DFT results

According to r2SCAN-D4/SMD//B3LYP-D4, Si–O scission (cluster: Si(CH$_{3}$)(OH)$_{2}$-OSiH$_{3}$, model for: low-k OSG, etchant: aq. H$_{2}$PO$_{4}$⁻) (3 added explicit waters, c(etchant) = 1 mol/L, along the associative path) (remark: this method missed its lab check; the change with temperature is unreliable) has a log10 of the reaction rate per bond in 1/s from the Eyring equation at 80 °C with 1 M etchant of 1.6 and a log10 of the reaction rate per bond in 1/s from the Eyring equation at 160 °C with 1 M etchant of 1.9. At the DLPNO-CCSD(T)/CBS//B3LYP-D4 plus ωB97M-V/SMD solvation level, the breaking of the Ge–H bond in GeF$_{3}$-H by aqueous HF$_{2}$⁻ (3 added explicit waters, c(etchant) = 1 mol/L, along the associative path) (remark: this method missed its lab check; the change with temperature is unreliable; ωB97M-V's barriers for Ge and SiGe are far above those from measured etch rates) shows a log10 of the reaction rate per bond in 1/s from the Eyring equation at 80 °C with 1 M etchant of 2.6. At the r2SCAN-D4/SMD//B3LYP-D4 level, the aqueous cleavage of the Ga-As bond of Ga(OH)2(H2O)-AsH2 (a cluster model of GaAs) by OH⁻ (4 further explicit waters, etchant at 1 mol/L, hydrolysis) (remark: this method missed its lab check; the change with temperature is unreliable; rough, as its top isn't a saddle; the metal has fewer neighbors than in many solids, so may react far more easily than its film; the metal may hold too few waters; ωB97M-V's barriers on metals are below measured ones) shows a log10 of the reaction rate per bond in 1/s from the Eyring equation at 80 °C with 1 M etchant of 1.0. According to PBE0-D3(BJ)/SMD//B3LYP-D4, Sc-O bond breaking by H$_{3}$PO$_{4}$(aq) in Sc$_{2}$O$_{3}$ modeled as a Sc(OH)F(H$_{2}$O)-OSc(OH)$_{2}$(H$_{2}$O) cluster (3 additional explicit waters, etchant concentration 1 mol/L, via initial coordination of the entering group to the metal) (remark: this method missed its lab check; the change with temperature is unreliable; rough, as its top isn't a saddle; the metal has fewer neighbors than in many solids, so may react far more easily than its film; the metal may hold too few waters; ωB97M-V's barriers on metals are below measured ones; forms with a further bridge, which can be much lower, were left out) has a log10 of the reaction rate per bond in 1/s from the Eyring equation at 80 °C with 1 M etchant of 9.4 and a log10 of the reaction rate per bond in 1/s from the Eyring equation at 160 °C with 1 M etchant of 10.2. At the PBE0-D3(BJ)/SMD//B3LYP-D4 level, Si-Si bond cleavage in SiH(OH)$_{2}$-SiH$_{3}$ (a cluster model of silicon) by HF in aqueous solution (3 added explicit waters, c(etchant) = 1 mol/L, along the associative path) (remark: this method missed its lab check; the change with temperature is unreliable) shows a log10 of the reaction rate per bond in 1/s from the Eyring equation at 80 °C with 1 M etchant of 1.2. At the ωB97M-V/C-PCM//B3LYP-D4 level, the splitting of the silicon model compound Si(SiH$_{3}$)$_{3}$-SiH$_{3}$ at the Si-Si bond by the HF$_{2}$⁻ anion in water (3 added explicit waters, c(etchant) = 1 mol/L, along the associative path) (remark: this method missed its lab check; the change with temperature is unreliable) shows a log10 of the reaction rate per bond in 1/s from the Eyring equation at 80 °C with 1 M etchant of -8.8. According to r2SCAN-D4/SMD//B3LYP-D4, Si–N bond cleavage by aqueous OH⁻ in the silicon nitride cluster model Si(NH$_{2}$)$_{2}$F-NHSiH$_{3}$ (4 added explicit waters, c(etchant) = 1 mol/L, along the associative path) (remark: this method missed its lab check; the change with temperature is unreliable; ωB97M-V's Si-N barriers are far below those from measured etch rates) has a log10 of the reaction rate per bond in 1/s from the Eyring equation at 80 °C with 1 M etchant of 4.3. According to DLPNO-CCSD(T)/CBS//B3LYP-D4 plus ωB97M-V/SMD solvation, the splitting of the silicon model compound SiH(SiH$_{3}$)(OH)-SiH$_{3}$ at the Si-Si bond by the OH⁻ anion in water (3 added explicit waters, c(etchant) = 1 mol/L, along the associative path) (remark: this method missed its lab check; the change with temperature is unreliable) has a log10 of the reaction rate per bond in 1/s from the Eyring equation at 80 °C with 1 M etchant of 3.9.